trigonal RbNaCO3 (P3m1, trigonal), uniaxial strain ε = -0.5% along [0001] by WC => computed band gap 3.15 eV
tetragonal Cd2SSe (P-4m2, tetragonal) by HSE06 hybrid DFT => computed band gap 1.75 eV